Calculated properties

the first intermediate on the reaction path for Hf–O cleavage by H2PO4⁻(aq) in HfO2 modeled as the Hf(OH)3-OHf(OH)3 cluster (3 further explicit waters, etchant at 1 mol/L, a path on which the metal first binds the new group; at this point: with the bond whole and a new group other than water on the metal) was studied in B3LYP-D4/C-PCM, where its r(Hf–O_leaving) equals 1.996 Å.

Within ωB97X-D3(BJ), the gas-phase reaction HfCl4 + Si(OH)(CH3)(OSiH3)2 → Hf(OSi(CH3)(OSiH3)2)Cl3 + HCl (second reactant: a molecular model of a silanol beside a methyl; surface modeled: a low-k organosilicate) is found to have a newly formed Hf–O bond distance in product 1 of 1.91 Å, a BO_Mayer(Hf–O) of the new bond in product 1 of 1.11, a Hirshfeld atomic charge of hafnium in product 1 of 0.69 e, an interatomic distance R(H-Cl) of the newly created bond in the second product of 1.28 Å and a H-Cl Mayer BO (bond formed, product 2) of 0.99.

the transition state of the gas-phase reaction Hf(CH3O)3Cp + Si(OH)(NH2)3 → Hf(OSi(NH2)3)(CH3O)2Cp + CH3OH (singlet path; second reactant: a molecular model of a silanol on nitride; surface modeled: silicon nitride) was studied in ωB97X-D3(BJ), where its length of the breaking Hf–O bond equals 2.18 Å, its Hf-O Mayer bond order (breaking bond) equals 0.58, its length of the breaking H–O bond equals 1.15 Å, its H-O Mayer bond order (breaking bond) equals 0.51, its Hf···O separation in the nascent bond equals 2.20 Å and its forming-bond Hf-O Mayer BO equals 0.52.

Within ωB97X-D3(BJ), the gas-phase reaction Hf(CH3O)3Cp + HOSiH2OSiH2OH → Hf(OSiH2OSiH2OH)(CH3O)2Cp + CH3OH (second reactant: a molecular model of a pair of neighbouring silanols; surface modeled: silica) is found to have a r(Hf–O) of the reacting bond in the first reactant of 1.94 Å, a Hf–O Mayer bond order in the first reactant (reacting bond) of 1.02, a first reactant's Hirshfeld charge on hafnium of 0.73 e, a H-O distance (shorter reacting bond in the second reactant) of 0.96 Å, a H-O Mayer bond order (shorter reacting bond in the second reactant) of 0.94 and a H-O distance (longer reacting bond in the second reactant) of 0.97 Å.

the first intermediate in the aqueous cleavage of the Hf-O bond of Hf(OH)3-OSi(OH)3 (a cluster model of a silicate of Hf) by HF (3 further explicit waters, etchant at 1 mol/L, a path on which the metal first binds the new group; at this point: with the bond whole and a new group other than water on the metal) was studied in B3LYP-D4/C-PCM, where its r(Hf–O_leaving) equals 2.041 Å, its d(Hf–F) of the new bond equals 2.015 Å and its angle between the newly formed bond and the leaving-group bond equals 165 °.

the gas-phase reaction HfI4 + Si(OH)2(OSiH3)2 → Hf(OSi(OH)(OSiH3)2)I3 + HI (second reactant: a molecular model of a geminal silanol; surface modeled: silica) was studied in ωB97X-D3(BJ) (remark: the new group bends back onto the metal, which a surface may not allow), where its newly formed Hf–O bond distance in product 1 equals 1.96 Å, its BO_Mayer(Hf–O) of the new bond in product 1 equals 1.03 and its Hirshfeld atomic charge of hafnium in product 1 equals 0.52 e.

the first transition state in the aqueous cleavage of the Hf-O bond of Hf(OH)3-OSi(OH)3 (a cluster model of a silicate of Hf) by HF (3 further explicit waters, etchant at 1 mol/L, a path on which the metal first binds the new group; at this point: Hf-F forms) was studied in B3LYP-D4/C-PCM, where its r(Hf–O_leaving) equals 2.005 Å, its modulus of the imaginary frequency ωi equals 79 cm⁻¹, its interatomic distance r(Hf-F) for the developing bond equals 3.099 Å and its ∠(incoming group···central atom–leaving group) equals 73 °.

Within B3LYP-D4/C-PCM, the first transition state in the aqueous cleavage of the Hf-O bond of Hf(OH)3-OHf(OH)3 (a cluster model of HfO2) by F⁻ (1 further explicit water, etchant at 1 mol/L, a path on which the metal first binds the new group; at this point: Hf-F forms) is found to have a r(Hf–O_leaving) of 1.956 Å, a modulus of the imaginary frequency ωi of 80 cm⁻¹, an interatomic distance r(Hf-F) for the developing bond of 3.177 Å and a ∠(incoming group···central atom–leaving group) of 80 °.

Within ωB97X-D3(BJ), gaseous Hf(OMe)4 (name: tetramethoxohafnium) is found to have a distance from central Hf to ligand O of 1.932 Å, a smallest ∠(O–Hf–O) of 109 ° and a θ_max(O–Hf–O) of 110 °.

Within B3LYP-D4/C-PCM, the second transition state in the aqueous cleavage of the Hf-O bond of Hf(OH)3-OSi(OH)3 (a cluster model of a silicate of Hf) by H3PO4 (3 further explicit waters, etchant at 1 mol/L, a path on which the metal first binds the new group; at this point: H transfer) is found to have a r(Hf–O_leaving) of 2.224 Å and a modulus of the imaginary frequency ωi of 756 cm⁻¹.

Within ωB97X-D3(BJ), the gas-phase reaction Hf(CH3O)3Cp + cyclo[CH2SiH2CH2SiH2] → Hf(CH2SiH2CH2SiH2OCH3)(CH3O)2Cp (second reactant: a molecular model of a carbosilane ring of two Si; surface modeled: a low-k organosilicate) (remark: the new group bends back onto the metal, which a surface may not allow; the bond is only partly broken in the product) is found to have a d(Hf–O) of the broken bond in the product of 2.24 Å, a Mayer's bond order for the ruptured hafnium-oxygen bond in the reaction product of 0.38, a length of the newly formed Hf–C bond in the product of 2.24 Å, a Mayer bond order of the new Hf-C bond in the product of 0.97, a length of the newly formed Si–O bond in the product of 1.73 Å and a Mayer bond order of the new Si-O bond in the product of 0.81.

gaseous Hf(OH)3 was studied in PBE0-D3(BJ), where its Hf-O bond length (central atom to ligand) equals 1.916 Å, its IAO charge on the central Hf equals 1.21 e and its QTAIM charge on the central Hf equals 2.12 e.

the first transition state in the aqueous cleavage of the Hf-O bond of Hf(OH)3-OAl(OH)2(H2O) (a cluster model of doped or mixed HfO2) by HF with H3O⁺ (3 further explicit waters, etchant at 1 mol/L, its parts already together, a path on which the metal first binds the new group; at this point: Hf-F forms) was studied in B3LYP-D4/C-PCM, where its r(Hf–O_leaving) equals 2.127 Å, its modulus of the imaginary frequency ωi equals 126 cm⁻¹, its interatomic distance r(Hf-F) for the developing bond equals 2.956 Å and its ∠(incoming group···central atom–leaving group) equals 141 °.

gaseous Hf(OEt)4 was studied in PBE0-D3(BJ), where its Hf-O bond length (central atom to ligand) equals 1.918 Å, its IAO charge on the central Hf equals 1.56 e and its QTAIM charge on the central Hf equals 2.69 e.

the second transition state of Hf-O bond breaking during aqueous etching of HfO2 with H3PO4 (modeled by the Hf(OH)2F-OHf(OH)3 cluster) (3 further explicit waters, etchant at 1 mol/L, a path on which the metal first binds the new group; at this point: H transfer) was studied in B3LYP-D4/C-PCM, where its r(Hf–O_leaving) equals 2.327 Å and its modulus of the imaginary frequency ωi equals 620 cm⁻¹.

the first intermediate in the aqueous cleavage of the Hf-O bond of HfF3-OSi(OH)3 (a cluster model of a silicate of Hf) by H2O2 (keeping its O-O bond) (3 further explicit waters, etchant at 1 mol/L, a path on which the metal first binds the new group; at this point: with the bond whole and a new group other than water on the metal) was studied in B3LYP-D4/C-PCM, where its r(Hf–O_leaving) equals 2.013 Å.